At the r²SCAN+rVV10 level, orthorhombic Bi3Sn3W23 (space group No. 28) shows a Wulff shape elongation of 1, a particle flatness (Wulff model) of 8.84, a fraction of the Wulff shape covered by the predominant {hkl} family of 82 %, an area-weighted mean surface energy from the Wulff construction of 0.73 J/m² and a particle sphericity from the Wulff construction of 0.47.

At the r²SCAN+rVV10 level, monoclinic Cs2SiTe3 (space group No. 12) shows a Wulff shape elongation of 1.41, a particle flatness (Wulff model) of 1.14, an area-weighted mean surface energy from the Wulff construction of 0.16 J/m² and a nanoparticle formation energy (size 5 nm) of -0.743 eV per atom.